First-principles data

optB88-vdW on rev-vdW-DF2 geometries predicts that an ordered monolayer of the thiol C12H26S (R-SH → RS* + ½ H2, R = dodecyl) on bare CoSi2(111), ending in a Si-Co-Si trilayer (remark: not checked against measurements; a small difference, which magnifies errors) has an incremental reaction energy per added molecule (3.28 → 4.10 nm⁻², negative if exothermic) of -2.5 eV and an incremental reaction energy per added molecule (4.10 → 5.47 nm⁻², negative if exothermic) of 1.6 eV.
PBE0-D3(BJ)/SMD//B3LYP-D4 predicts that aqueous Si–N bond cleavage in SiH(OH)2-NHSiH3 (Si3N4 cluster model) by H2O with the assistance of NH3 (3 further explicit waters, etchant at 1 mol/L, associative path) (remark: this method missed its lab check) has a reactant-complex free energy at 25 °C, referenced to the free reactants of 11.4 kJ/mol, a free energy of TS1 (Si–O formation with H transfer) relative to the isolated reactants at 25 °C of 48.6 kJ/mol, a free energy of intermediate 1 (adduct) at 25 °C with respect to the separated reactants of 41.2 kJ/mol, a Gibbs free energy of the second transition state (H transfer) relative to the separated reactants at 25 °C of 50.2 kJ/mol, a free energy of intermediate 2 (an adduct) with respect to the isolated reactants at 25 °C of 24.9 kJ/mol and a Gibbs free energy of the product complex relative to the separated reactants at 25 °C of -18.6 kJ/mol.
r2SCAN+rVV10 predicts that a surface Al atom (bonded to 3 O, and to I of the adsorbate; 0.4 Å above the adsorbate-free surface's top heavy atom; one of 3 alike) beside intact adsorbed TiI4 on bare α-Al2O3(0001) (coverage 0.73 per nm²) (remark: partly dissociated, with a bond stretched by over 18%; at best metastable, as a reacted form is lower) has a minimum Al–O bond length of 1.70 Å, a length of the longest aluminum–oxygen bond of 1.83 Å and an interatomic distance of the Al-I bond (substrate to adsorbate) of 2.61 Å.
ωB97M-V/SMD//B3LYP-D4 gives HF2⁻ attack on an In(NH2)2(NH3)-NHIn(NH2)2(NH3) cluster representing InN with In–N bond rupture in aqueous medium (3 further explicit waters, etchant at 1 mol/L, a path on which the metal first binds the new group) (remark: this method missed its lab check; the change with temperature is unreliable; the metal has fewer neighbors than in many solids, so may react far more easily than its film; the metal may hold too few waters; ωB97M-V's barriers on metals are below measured ones; forms with a further bridge, which can be much lower, were left out) a ΔG‡(80 °C, largest rise from reactants or any earlier minimum) of 52.8 kJ/mol and a common logarithm of the transition-state theory (TST) rate per bond per second in 1 molar etchant at 80 °C of 5.1.
binary-encounter-Bethe (BEB) theory on G0W0 levels//ωB97X-D3(BJ) gives gaseous S(OMe)2 (name: dimethoxosulfur) (remark: not checked against measurements) an electron energy at which the ionization cross section peaks of 79 eV.
HSE06 on r2SCAN geometries predicts that an O atom (bonded to 1 In and 3 Zn; to 1 In, 1 Ga and 2 Zn without the defect; 3.60 Å from the defect) at an O vacancy (charge 0; the missing O was bonded to 2 Ga and 1 Zn; nearest metals Ga at 1.0 Å, Ga at 2.0 Å, Zn at 2.4 Å, Zn at 3.1 Å and Zn at 3.6 Å) in amorphous In-Ga-Zn oxide (In:Ga:Zn = 1:3:6) (remark: such values missed their lab check; a learned potential made the glass; the sign means little, as η is near 1) has a ¹⁷O quadrupole coupling C_Q (eQV_zz/h) of 1.79 MHz.
r2SCAN ΔSCF on r2SCAN+rVV10 geometries predicts that an N atom (in N2, which has no bond to the surface; bonded to N; accepting an H bond from O; one of 2 alike) of reacted N2O (split into N2 (with no bond to the surface) and O (on Ge)) on OH/H-terminated Ge(100)-(2×1) (one of each per dimer, all OH on the same side of the dimer row) (coverage 0.78 per nm²) (remark: not checked against measurements; other products may be lower) has a N 1s initial-state shift vs N bound to N in gaseous N2O of 0.35 eV.
r²SCAN predicts that Zn incorporated on the Al sublattice in cubic ordered AlSb0.125As0.875 (space group F-43m) (an ordered alloy, on the 16e site with 3 As + 1 Sb neighbours at a mean 2.49 Å) has an unpaired electron number in the q = 0 state of 1 and an unpaired electron number in the q = -1 state of 0.0.
GGA-PBEsol gives Ir randomly substituted for W in cubic tungsten (space group Im-3m) (3.0 per 100 lattice sites) a root-mean-square displacement of atoms from their ideal lattice positions of 0.03 Å and a largest principal strain against the equal-volume perfect lattice in any cell, good to 2 points of 0.1 %.
HSE predicts that oxygen vacancy (V_O) in low-density amorphous InGaZnO4 (ρ = 5.24 g/cm³) (mean over 9 sites with 1 In + 1 Ga + 1 Zn around the O site) (remark: a learned potential made the glass; not checked against measurements) has a lowest single-hop barrier, charge +2, vacancy moving of 0.74 eV.
HSE gives Pb incorporated on the Hf sublattice in m-hafnium oxide (charge +1, spin 1/2, about C1 symmetry, nucleus: Hf with 7 O at 2.04 to 2.22 Å, 2.17 Å from the atom with the most spin) (remark: the isotropic part lacks core polarization) an isotropic hyperfine coupling constant of ¹⁷⁷Hf of -16.1 MHz and an axial part (A∥ − A_iso)/2 of the ¹⁷⁷Hf hyperfine tensor of -0.71 MHz.
HISS gives vanadium incorporated on the Ga sublattice in β-gallium oxide (space group C2/m) (on the Ga site with 6 O neighbours at a mean 2.00 Å, net spin 0 μB at charge +2 and 1 μB at charge +1, in a metastable form at charge +2) (remark: such values missed their lab check) a vertical PL energy, conduction band electron captured by the defect at q = +2 of 2.83 eV.
HSE06 on r2SCAN geometries gives an O atom (bonded to 2 In and 1 Ga; 2.41 Å from the defect) at an O vacancy (charge +2; the missing O was bonded to 2 In and 2 Ga; nearest metals In at 2.0 Å, Ga at 2.3 Å, Ga at 2.4 Å, In at 2.5 Å and In at 3.5 Å) in amorphous In-Ga oxide (In:Ga = 1:2) (remark: such values missed their lab check; a learned potential made the glass; the sign means little, as η is near 1) a ¹⁷O quadrupole coupling C_Q (eQV_zz/h) of 5.52 MHz.
GGA-PBEsol predicts that S diffusion along the coincidence interface of Rh(111) with Ta-terminated WC-type TaN(0001) (matched at 16:13 surface cells, rotated by 13.9°, TaN strained by 1.5% and 1.5%) (remark: the same calculation in r2SCAN missed its lab check; an idealized interface; may depend on the cell's width) has an energy of the S–vacancy complex on Rh sites above the most stable S configuration there of 0.73 eV.
r²SCAN gives Ag incorporated on the Si sublattice in 3C-silicon carbide (net spin 2 μB at charge +1 and 3 μB at charge 0) (remark: the carrier changes its orbital on the way; from an extrapolated curve; such barriers missed their lab check, and real ones can be far lower) a classical barrier for hole capture at charge state 0 (configuration-coordinate diagram) of 0.00 eV.
r2SCAN+rVV10 on rescaled r2SCAN geometries predicts that one C atom captured by the Al monovacancy in tetragonal Ru2Al3 (space group I4/mmm) (the lowest of the inequivalent Al sites) (remark: not checked against measurements) has a log10 of the vacancy concentration per host atom required to trap 50% of the C at 100 °C of -32.1, a log10 of the vacancy concentration per host atom required to trap 50% of the C at 400 °C of -18.0 and a log10 of the vacancy concentration per host atom required to trap 50% of the C at 800 °C of -11.5.
ωB97M-V/SMD//B3LYP-D4 predicts that the second transition state in the aqueous oxidation of the Si-Si bond of SiH(SiH3)2-SiH3 (a cluster model of silicon) by HO2⁻ (no further explicit waters, etchant at 1 mol/L, multistep oxidation; at this point: Si-O forms, Si-Si breaks and O-O breaks) has a Si-Si Wiberg bond order (bond to the leaving group) of 0.62, an IAO atomic charge at the Si centre of 0.44 e and a partial charge on the leaving silicon from intrinsic atomic orbital analysis of 0.24 e.
detailed balance with unit sticking on optB88-vdW//rev-vdW-DF2 predicts that Al(C2H5)2(dmap) adsorbed on Al-terminated Ni2Al3(10-11) (dmap: 1-dimethylamino-2-propoxide) (remark: the same calculation in rev-vdW-DF2 missed its lab check on binding energies) has a log10(k_des/s⁻¹) at 200 °C of -2.9, a log10(k_des/s⁻¹) at 300 °C of 0.8 and a log10(k_des/s⁻¹) at 400 °C of 3.4.
PBEsol ΔSCF on HSE06 geometries gives a Hf atom (bonded to 6 O at 1.94 to 2.44 Å; 2.0 Å from the defect's centre; 3.4 Å into the amorphous HfO2 from the SiO2/HfO2 interface nearest the channel's upper face) at an O vacancy (charge +2; 3.5 Å into the amorphous HfO2 from the SiO2/HfO2 interface nearest the channel's upper face) in a stack of HfO2/SiO2/Si(110) (remark: atoms' shifts narrowly missed their lab check; one small model of the interface; includes a wider rearrangement of the stack; atoms move off their sites; the defect has rebonded away from its first site; a final state kept from drawing electrons into an empty level; the frozen core made Hf's shifts 21% too large in test molecules) a Hf 4f core-level shift with respect to the mean binding energy in the interior of a-HfO2 without the defect of 0.36 eV, a Hf 4f initial-state shift with respect to the average binding energy in the interior of the amorphous HfO2 without the defect of 0.37 eV and a Hf 4f binding energy shift arising from final-state effects, relative to the average line inside the amorphous HfO2 in the absence of the defect of -0.01 eV.
HISS predicts that missing N atom near the interface of a Si3N4 film on Si(111) (5.4 Å into the amorphous Si3N4 from interface 1, at a site bonded to 3 Si) (remark: one site in one model; the defect moves or rebonds away from this site; the same calculation in HSE06 missed its lab check) has a +1/-1 CTL with respect to the VBM of Si of 0.80 eV.
harmonic transition-state theory on optB88-vdW//rev-vdW-DF2 gives the reaction IrCp(CO)2* → Ir(CO)2* + (Cp)* on Ir(111) precovered with 1.9 (Cp) per nm² (1.61 nm² cell) (remark: the same calculation in rev-vdW-DF2 missed its lab check on clean surfaces' barriers; the layer has a lower arrangement that the search missed; may be too fast, as any rise to the separated fragments isn't counted) a base-10 logarithm of the reaction probability per incident gas molecule at 300 °C, if not blocked by the layer of 0.0.
HSE06 ΔSCF on r2SCAN geometries predicts that an O atom (neighbours In at 2.12 Å (which has 6 O), In at 2.17 Å (5 O), In at 2.17 Å (5 O), In at 2.43 Å (6 O); 3.64 Å from the defect) at an O vacancy holding one H (charge +1; as H on metal; the missing O was bonded to 3 In; nearest metals In at 1.9 Å, In at 2.0 Å, In at 2.1 Å, Zn at 3.5 Å and In at 3.5 Å) in amorphous indium-zinc oxide (5:1 In:Zn) (remark: not checked against measurements; a learned potential made the glass; without the cell's charged background, about 0.2 eV higher per unit of positive charge) has an O 1s XPS binding energy shift vs. the mean over O atoms in the defect-free film of -0.30 eV.
PBEsol on r2SCAN geometries predicts that K migration by the vacancy mechanism in TaB2 (space group P6/mmm) (on Ta's site, paired with a vacancy of Ta) (remark: the same calculation in r2SCAN missed its lab check) has a diffusion activation energy at constant vacancy concentration of 6.73 eV.
HSE predicts that the C–Ga complex (C(O)–Ga(Hf)) in ordered Hf0.5Zr0.5O2 (space group Pc) (polar orthorhombic phase, Hf and Zr in alternate (001) planes, charge 0, spin 1/2, on the O site with 2 Hf and 1 Zr at a mean 2.11 Å, about C1 symmetry, nucleus: O with 1 Ga at 1.95 Å and 2 Zr at 2.02 to 2.10 Å, 2.96 Å from the atom with the most spin) (remark: this charge is never the stable one; the sign means little, as η is near 1) has a CQ(¹⁷O) of 1.60 MHz and a η of 0.99.